DFT results

crystal	space group	method	calculated direct band gap [eV]
Zn4SSe3	Cm	HSE06	2.541
Zn$_2$K$_3$RbAs$_2$H$_2$	Pm	HSE06	2.495